{"formula": "antipolar o-ZrO2 (Pbca) with 6.25% Ga cation substitution compensated by 1.56% vacancies on the O sublattice", "case": "coherent with the (001) plane of the polar phase at +2% biaxial strain, in its own most stable orientation, one SQS supercell (Zr30Ga2O63)", "xc": "HSE06 on r2SCAN+rVV10 geometries", "remark": "not checked against measurements", "HOMO energy relative to the polar Pca2_1 film, anion-aligned [eV]": -0.01, "conduction band minimum relative to that of the polar Pca21 film (aligned at the anions) [eV]": 0.13}
{"formula": "c-boron nitride", "case": "defect pair of a Mg-on-B substitution and a Mg-on-B substitution (Mg_B–Mg_B), charge 0, spin 1, about C2v symmetry, nucleus: N with 3 B at 1.50 to 1.51 Å and 1 Mg at 1.81 Å, 3.05 Å from the atom with the most spin, mean of 4 alike", "xc": "HSE", "remark": "probably depends on the cell's size", "a_iso(¹⁴N) [MHz]": 1.76, "axial part b of the ¹⁴N hyperfine interaction (A∥ = a_iso + 2b) [MHz]": 2.27, "¹⁴N quadrupole coupling constant e²qQ/h [MHz]": -2.53, "EFG asymmetry (V_xx − V_yy)/V_zz": 0.02, "site spin magnetisation (Voronoi-cell integration) [electrons]": 0.081, "net s-electron spin within the atom's projector augmented-wave sphere [electrons]": 0.003}
{"formula": "the reaction AlCl2* + CuCl* → AlCl3* + Cu* on Al/Cu-terminated η2-CuAl(001) (axes b < c < a)", "xc": "RPBE//rev-vdW-DF2", "remark": "this method puts whole depositions too far uphill", "energy change of the surface reaction, each species adsorbed on its own [eV]": -0.09}
{"formula": "amorphous Ga-Zn-O with Ga:Zn = 1:1", "case": "O atom (bonded to 2 Ga and 2 Zn; to 2 Ga and 1 Zn without the defect; 3.59 Å from the defect) at an O vacancy (charge +2; the missing O was bonded to 2 Ga and 1 Zn; nearest metals Zn at 2.1 Å, Ga at 2.1 Å, Ga at 2.5 Å, Ga at 3.1 Å and Ga at 3.7 Å)", "xc": "r²SCAN", "remark": "such values missed their lab check; a learned potential made the glass; includes a lasting rearrangement of the glass", "¹⁷O quadrupole coupling constant (C_Q) [MHz]": 2.67, "electric-field-gradient (EFG) asymmetry η": 0.56}
{"formula": "single Cu adatom on Pb-substituted Al(111) (Pb in 1/4 of the top layer)", "xc": "transition-state theory on r2SCAN+rVV10", "remark": "not checked against measurements; the adatom is metastable, as it's lower once it enters or rearranges the surface; the added element's arrangement is assumed; the prefactor is assumed, and may be tenfold off", "Γ_ex per path for adatom exchange with a surface atom at 25 °C [s⁻¹]": 15000, "Γ_ex per path for adatom exchange with a surface atom at 100 °C [s⁻¹]": 720000, "Γ_ex per path for adatom exchange with a surface atom at 250 °C [s⁻¹]": 6.2e+07, "Γ_ex per path for adatom exchange with a surface atom at 400 °C [s⁻¹]": 7.3e+08}
{"formula": "amorphous SnO2", "case": "reaction Sn-O + HBr → Sn-Br + H-O of one molecule with one Sn-O bond, at one 2.05 Å bond picked as typical, with the attacked Sn bonded to 6 O, and the leaving O to 3 Sn at angles of 102° and 130° to the bond", "xc": "r2SCAN on r2SCAN+rVV10 geometries", "remark": "barely checked against measurements; a learned potential made the glass; other bonds change too; probably about 0.2 eV too low, to judge by coupled cluster on molecules; the search is unsure in glasses with a metal", "E_a (from the molecule's lowest state next to the bond) [eV]": 0.08}
{"formula": "a-InGaZnO (In:Ga:Zn = 1:3:2)", "case": "O atom (bonded to 1 In, 1 Ga and 2 Zn; 3.02 Å from the defect) at interstitial H (charge -1; as a hydroxyl; nearest metals Ga at 2.4 Å, Ga at 2.7 Å, Ga at 2.7 Å, In at 2.7 Å and In at 2.8 Å)", "xc": "r²SCAN", "remark": "such values missed their lab check; a learned potential made the glass; metals trap two of the electrons, and in HSE06 such forms are almost never as stable as charge +1", "¹⁷O quadrupole coupling constant (C_Q) [MHz]": 3.06, "electric-field-gradient (EFG) asymmetry η": 0.57}
{"formula": "indium phosphide", "sg": "F-43m, no. 216", "case": "ordered alloy with Be on 1 of 8 In sites, cell formula In7BeP8, SG F-43m, charge 0, shear plane (111), shear direction [11-2], other σ_ij = 0", "xc": "r²SCAN", "strain perpendicular to the slip plane at a shear strain of 1.4% [%]": 0.0, "strain perpendicular to the slip plane at a shear strain of 3.5% [%]": -0.1, "strain perpendicular to the slip plane at a shear strain of 7% [%]": -0.1, "strain perpendicular to the slip plane at a shear strain of 10.5% [%]": -0.2, "strain perpendicular to the slip plane at a shear strain of 14% [%]": -0.3, "strain perpendicular to the slip plane at a shear strain of 17.5% [%]": -0.5}
{"formula": "the aqueous cleavage of the Si-Si bond of Si(OH)3-SiH2SiH3 (a cluster model of silicon) by F⁻", "case": "3 further explicit waters, etchant at 1 mol/L, associative path", "xc": "ωB97M-V/SMD//B3LYP-D4", "remark": "this method missed its lab check", "ΔE_elec of the product complex vs. separated reactants [kJ mol⁻¹]": -145.9}
{"formula": "amorphous Ga-Zn oxide (Ga:Zn = 1:5)", "case": "Zn atom (neighbours O at 1.86 and 1.92 Å; H at 1.67 and 2.10 Å; nearest metal Zn at 2.82 Å; 1.59 Å from the defect) at an O vacancy holding two H (charge 0; as two H on metals; the missing O was bonded to 1 Ga and 3 Zn; nearest metals Zn at 1.6 Å, Ga at 2.0 Å, Zn at 2.2 Å, Zn at 2.3 Å and Ga at 3.3 Å)", "xc": "HSE06 ΔSCF on r2SCAN geometries", "remark": "not checked against measurements; a learned potential made the glass", "Zn 2p BE shift vs. mean Zn BE of the defect-free film [eV]": 0.68}
{"formula": "amorphous SiOₓ with x = 1.75 (modelled as Si40O70)", "case": "reaction Si-Si + NH3 → Si-NH2 + H-Si of one molecule with one Si-Si bond, at one 2.37 Å bond picked for a low transition state, with the attacked Si bonded to 2 O and 2 Si, and the leaving Si to 3 O and 1 Si at angles of 103°, 112° and 117° to the bond, at the transition state", "xc": "r2SCAN+rVV10", "remark": "the glass is a bond-switching model; other bonds change too", "QTAIM charge of the attacked Si center [e]": 2.58, "q_Bader(leaving Si) [e]": 2.86, "Bader charge of the nitrogen from the molecule [e]": -1.46, "Bader charge q(H) of the transferred atom [e]": -0.51}
{"formula": "(Sc, W)-codoped t-HfO2 (P42/nmc) with dopants on 12.5% and 6.25% of cation sites, respectively", "case": "fully relaxed Hf26Sc4W2O64 supercell, one special quasi-random structure", "xc": "HSE", "remark": "not checked against measurements; the tetragonal cell is distorted, and is tetragonal only on average", "shortest pseudocubic lattice parameter [Å]": 5.051, "middle pseudocubic lattice parameter [Å]": 5.081, "pseudocubic long-axis length [Å]": 5.222}